A surface Mo atom (bonded to O and 10 Mo, and to N of the adsorbate; 1.0 Å below the adsorbate-free surface's top heavy atom) beside reacted N2O (split into N2 (on Mo) and O (on Mo)) on half-monolayer (2×1) phase of O in triply coordinated sites on Mo(110) (adsorption density 0.89 nm⁻²) was studied in PBEsol ΔSCF on r²SCAN+rVV10 geometries (remark: other products may be lower), where its Mo 3d5/2 binding energy (referenced to the Fermi level, calibrated to one measured line) equals 228.03 eV and its ΔBE(Mo 3d5/2) vs. the substrate peak equals 0.13 eV.